Relaxed structures from a DFT study of Ti on Si's site next to interstitial C in SiC (P63mc); 4H polytype

They can include metastable forms, forms that only their symmetry keeps from distorting, and reference structures, such as a clean host or a free molecule. Many lattices were held, and may come from another functional. Learned potentials proposed many of the starting structures, and made any amorphous part.

A supercell with the defect (49 C, 47 Si and 1 Ti atoms, charge -1, net moment 1 μB), relaxed in r2SCAN:
97
Lattice="9.2337 5.3311 0 -9.2337 5.3311 0 0 5.3311 10.0772" pbc="T T T"
Si 0.011 0.008 0.005
Si -1.531 2.68 0.004
Si 0.001 5.336 0.004
Si 6.172 5.345 0.01
Si -1.513 8.001 0.015
Si 1.543 7.996 0.002
Si 4.619 7.994 0.03
C -1.528 2.673 1.881
C 1.535 2.662 1.883
C -6.176 5.337 1.868
C -3.065 5.34 1.873
C -0.002 5.331 1.893
C 3.073 5.31 1.87
C 6.159 5.32 1.879
C -4.613 7.995 1.861
C -1.533 7.997 1.894
C 1.522 7.998 1.876
C 4.613 7.993 1.946
C -0.001 10.662 1.894
Si 0.004 1.776 2.53
Si -1.542 4.442 2.528
Si 1.533 4.432 2.524
Si 4.614 4.439 2.513
Si -4.621 4.493 2.506
Si -6.156 7.111 2.512
Si -3.076 7.114 2.52
Si -0.007 7.105 2.533
Si 3.026 7.074 2.519
Si 6.197 7.082 2.516
Si -1.536 9.77 2.528
Si 1.537 9.768 2.523
C 2.886 6.994 4.339
C 6.324 7.003 4.341
C 4.61 9.973 4.334
C -1.55 4.437 4.422
C 1.508 4.403 4.411
C -6.167 7.128 4.408
C -3.072 7.134 4.411
C -0.046 7.098 4.417
C -4.627 9.772 4.411
C -1.528 9.754 4.418
C 1.538 9.762 4.417
C 0.023 12.43 4.417
Ti 4.633 8.008 4.847
Si -0.011 5.325 5.037
Si 3.032 5.309 5.032
Si -7.694 7.985 5.038
Si -4.62 7.997 5.033
Si -1.55 8 5.04
Si 1.502 7.966 5.035
Si -3.066 10.647 5.031
Si 0 10.66 5.036
Si 3.073 10.682 5.029
Si -3.078 5.354 5.051
Si 7.712 7.987 5.052
C 5.308 8.402 6.602
C 4.133 7.717 6.847
C 0.004 5.334 6.928
C -2.991 5.469 6.945
C -4.613 7.988 6.928
C 1.42 7.985 6.926
C -1.553 8.051 6.929
C -6.225 10.562 6.927
C 3.09 10.634 6.928
C -3.097 10.684 6.929
C -0.005 10.67 6.927
C -1.379 13.335 6.941
C 1.578 13.29 6.928
Si 1.521 6.212 7.549
Si -1.492 6.304 7.564
Si -6.157 8.834 7.561
Si -3.092 8.898 7.56
Si -0.044 8.91 7.557
Si 2.932 8.855 7.557
Si 6.488 9.077 7.63
Si -4.716 11.438 7.56
Si 1.543 11.536 7.555
Si 4.637 11.544 7.567
Si -1.536 11.577 7.561
Si 0.093 14.218 7.56
C 1.54 6.226 9.445
C 3.064 8.89 9.443
C -4.617 11.534 9.449
C -1.521 6.24 9.461
C -6.149 8.875 9.464
C -3.081 8.886 9.462
C -0.003 8.899 9.452
C 6.202 8.909 9.469
C -1.536 11.561 9.455
C 1.539 11.552 9.453
C 4.622 11.55 9.467
C 0.021 14.228 9.454
Si 4.625 8 10.027
Si 1.535 7.999 10.075
Si -6.163 10.661 10.072
Si -3.072 10.666 10.074
Si 3.077 10.654 10.072

A supercell with the defect (49 C, 47 Si and 1 Ti atoms, charge -1, net moment 1 μB), relaxed in HSE06:
97
Lattice="9.2337 5.3311 0 -9.2337 5.3311 0 0 5.3311 10.0772" pbc="T T T"
Si 0.01 0.008 0.005
Si -1.531 2.68 0.003
Si 0.001 5.337 0.004
Si 6.171 5.345 0.009
Si -1.513 8.001 0.015
Si 1.543 7.996 0.001
Si 4.619 7.994 0.029
C -1.528 2.673 1.881
C 1.535 2.662 1.883
C -6.176 5.337 1.868
C -3.065 5.339 1.873
C -0.002 5.331 1.894
C 3.073 5.31 1.869
C 6.159 5.32 1.879
C -4.613 7.995 1.862
C -1.533 7.997 1.894
C 1.522 7.998 1.876
C 4.613 7.993 1.943
C -0.002 10.662 1.894
Si 0.003 1.776 2.53
Si -1.543 4.442 2.529
Si 1.533 4.432 2.524
Si 4.614 4.438 2.513
Si -4.622 4.492 2.505
Si -6.156 7.111 2.512
Si -3.076 7.113 2.521
Si -0.006 7.105 2.533
Si 3.027 7.074 2.517
Si 6.196 7.082 2.515
Si -1.537 9.771 2.528
Si 1.537 9.768 2.524
C 2.889 6.996 4.339
C 6.32 7.005 4.341
C 4.61 9.969 4.335
C -1.549 4.437 4.422
C 1.508 4.403 4.412
C -6.167 7.128 4.408
C -3.072 7.133 4.411
C -0.045 7.098 4.417
C -4.627 9.771 4.411
C -1.528 9.754 4.418
C 1.537 9.762 4.418
C 0.022 12.43 4.417
Ti 4.632 8.007 4.856
Si -0.01 5.325 5.036
Si 3.033 5.309 5.032
Si -7.694 7.985 5.037
Si -4.62 7.996 5.033
Si -1.55 8 5.039
Si 1.503 7.966 5.035
Si -3.066 10.647 5.031
Si -0.001 10.66 5.036
Si 3.073 10.682 5.028
Si -3.079 5.352 5.051
Si 7.711 7.988 5.052
C 5.307 8.402 6.601
C 4.134 7.716 6.845
C 0.004 5.334 6.928
C -2.99 5.469 6.946
C -4.613 7.988 6.928
C 1.419 7.986 6.927
C -1.552 8.052 6.929
C -6.225 10.562 6.927
C 3.09 10.635 6.928
C -3.097 10.684 6.929
C -0.005 10.671 6.927
C -1.379 13.336 6.942
C 1.579 13.29 6.928
Si 1.522 6.213 7.549
Si -1.49 6.306 7.564
Si -6.156 8.833 7.562
Si -3.092 8.898 7.56
Si -0.044 8.912 7.557
Si 2.931 8.856 7.558
Si 6.49 9.079 7.631
Si -4.716 11.437 7.561
Si 1.543 11.536 7.555
Si 4.637 11.544 7.567
Si -1.537 11.577 7.561
Si 0.095 14.218 7.56
C 1.54 6.226 9.445
C 3.064 8.889 9.443
C -4.618 11.534 9.449
C -1.521 6.24 9.461
C -6.149 8.875 9.463
C -3.081 8.886 9.462
C -0.003 8.9 9.452
C 6.201 8.909 9.47
C -1.536 11.561 9.455
C 1.539 11.552 9.453
C 4.622 11.55 9.466
C 0.02 14.228 9.454
Si 4.625 8 10.028
Si 1.535 7.999 10.075
Si -6.163 10.661 10.072
Si -3.072 10.666 10.073
Si 3.077 10.655 10.071

A supercell with the defect (49 C, 47 Si and 1 Ti atoms, charge -1, net moment 1 μB), relaxed in PBEsol:
97
Lattice="9.2337 5.3311 0 -9.2337 5.3311 0 0 5.3311 10.0772" pbc="T T T"
Si -1.531 2.68 0.004
Si -9.224 5.339 0.007
Si 0.001 5.336 0.006
Si 6.17 5.344 0.009
Si -1.513 8 0.017
Si 1.542 7.997 0.001
Si 4.619 7.994 0.032
C -1.528 2.673 1.881
C 1.535 2.662 1.884
C -6.178 5.338 1.867
C -3.065 5.339 1.873
C -0.002 5.33 1.895
C 3.073 5.309 1.869
C 6.157 5.318 1.879
C -4.614 7.994 1.863
C -1.533 7.996 1.897
C 1.521 7.999 1.876
C 4.613 7.993 1.949
C -0.003 10.663 1.896
Si 0.002 1.776 2.532
Si -1.544 4.442 2.531
Si 1.533 4.432 2.526
Si 4.614 4.437 2.515
Si -4.624 4.493 2.503
Si -6.157 7.11 2.514
Si -3.077 7.112 2.523
Si -0.006 7.105 2.535
Si 3.026 7.073 2.516
Si 6.196 7.08 2.513
Si -1.538 9.77 2.531
Si 1.536 9.769 2.525
C 2.889 6.995 4.339
C 6.322 7 4.34
C 4.607 9.973 4.333
C -1.55 4.437 4.424
C 1.508 4.404 4.413
C -6.169 7.127 4.409
C -3.073 7.13 4.413
C -0.045 7.098 4.419
C -4.628 9.769 4.413
C -1.529 9.753 4.42
C 1.535 9.762 4.419
C 0.019 12.431 4.419
Ti 4.632 8.008 4.816
Si -0.01 5.325 5.038
Si 3.035 5.309 5.033
Si -7.696 7.985 5.04
Si -4.621 7.993 5.035
Si -1.55 7.998 5.042
Si 1.504 7.968 5.037
Si -3.07 10.644 5.034
Si -0.003 10.661 5.037
Si 3.069 10.682 5.031
Si -3.08 5.348 5.055
Si 7.706 7.989 5.055
C 5.321 8.41 6.571
C 4.144 7.724 6.817
C 0.003 5.333 6.928
C -2.995 5.469 6.946
C -4.612 7.988 6.928
C 1.424 7.985 6.926
C -1.552 8.052 6.93
C -6.223 10.567 6.927
C 3.091 10.635 6.93
C -3.095 10.684 6.931
C -0.004 10.671 6.928
C -1.379 13.331 6.942
C 1.58 13.291 6.928
Si 1.523 6.214 7.549
Si -1.489 6.305 7.566
Si -6.154 8.835 7.564
Si -3.093 8.898 7.562
Si -0.042 8.912 7.559
Si 2.936 8.859 7.556
Si 6.494 9.079 7.637
Si -4.711 11.441 7.559
Si 1.543 11.536 7.556
Si 4.635 11.545 7.568
Si -1.536 11.574 7.562
Si 0.096 14.22 7.562
C 1.538 6.226 9.444
C 3.067 8.888 9.441
C -4.617 11.537 9.447
C -1.522 6.238 9.461
C -6.148 8.876 9.464
C -3.082 8.885 9.463
C -0.002 8.899 9.453
C 6.198 8.905 9.472
C -1.536 11.56 9.455
C 1.539 11.552 9.453
C 4.621 11.551 9.467
C 0.018 14.228 9.454
Si 4.625 7.999 10.03
Si 1.536 7.998 10.075
Si -6.164 10.662 10.07
Si -3.072 10.666 10.073
Si 3.077 10.654 10.071

A supercell with the defect (49 C, 47 Si and 1 Ti atoms, charge -1, net moment 1 μB), relaxed in RPBE:
97
Lattice="9.2337 5.3311 0 -9.2337 5.3311 0 0 5.3311 10.0772" pbc="T T T"
Si -1.531 2.68 0.003
Si -9.223 5.339 0.006
Si 0.001 5.337 0.005
Si 6.17 5.344 0.009
Si -1.513 8 0.016
Si 1.542 7.997 0.001
Si 4.619 7.994 0.032
C -1.528 2.674 1.88
C 1.535 2.662 1.884
C -6.179 5.338 1.866
C -3.065 5.339 1.873
C -0.002 5.33 1.895
C 3.073 5.309 1.869
C 6.157 5.318 1.879
C -4.614 7.994 1.862
C -1.533 7.996 1.896
C 1.521 7.999 1.875
C 4.613 7.993 1.949
C -0.003 10.663 1.896
Si 0.003 1.776 2.532
Si -1.543 4.442 2.531
Si 1.533 4.432 2.526
Si 4.614 4.437 2.515
Si -4.623 4.495 2.502
Si -6.157 7.11 2.514
Si -3.077 7.112 2.523
Si -0.006 7.104 2.535
Si 3.025 7.073 2.515
Si 6.198 7.08 2.512
Si -1.537 9.77 2.53
Si 1.537 9.769 2.525
C 2.884 6.993 4.337
C 6.327 6.998 4.338
C 4.607 9.979 4.33
C -1.551 4.436 4.423
C 1.507 4.403 4.412
C -6.169 7.128 4.408
C -3.073 7.131 4.413
C -0.046 7.098 4.419
C -4.628 9.771 4.412
C -1.528 9.752 4.419
C 1.536 9.761 4.418
C 0.02 12.431 4.418
Ti 4.631 8.007 4.822
Si -0.011 5.325 5.037
Si 3.033 5.308 5.033
Si -7.696 7.985 5.039
Si -4.621 7.994 5.034
Si -1.551 7.998 5.041
Si 1.502 7.967 5.037
Si -3.068 10.643 5.033
Si -0.002 10.661 5.036
Si 3.069 10.683 5.03
Si -3.08 5.349 5.054
Si 7.708 7.988 5.055
C 5.32 8.41 6.58
C 4.141 7.721 6.83
C 0.003 5.333 6.928
C -2.994 5.471 6.947
C -4.612 7.988 6.928
C 1.422 7.985 6.926
C -1.552 8.053 6.93
C -6.224 10.564 6.927
C 3.091 10.635 6.929
C -3.095 10.684 6.931
C -0.004 10.671 6.927
C -1.378 13.331 6.942
C 1.58 13.29 6.928
Si 1.523 6.214 7.549
Si -1.489 6.306 7.566
Si -6.154 8.834 7.564
Si -3.093 8.898 7.562
Si -0.043 8.913 7.559
Si 2.934 8.859 7.557
Si 6.496 9.081 7.638
Si -4.711 11.439 7.561
Si 1.543 11.536 7.556
Si 4.635 11.545 7.568
Si -1.536 11.574 7.562
Si 0.096 14.22 7.562
C 1.539 6.226 9.444
C 3.067 8.889 9.442
C -4.617 11.536 9.448
C -1.522 6.239 9.461
C -6.148 8.875 9.464
C -3.082 8.885 9.463
C -0.002 8.9 9.453
C 6.198 8.905 9.472
C -1.536 11.561 9.455
C 1.539 11.552 9.453
C 4.621 11.551 9.467
C 0.019 14.229 9.455
Si 4.625 7.999 10.029
Si 1.536 7.999 10.075
Si -6.163 10.662 10.07
Si -3.071 10.666 10.073
Si 3.077 10.654 10.071
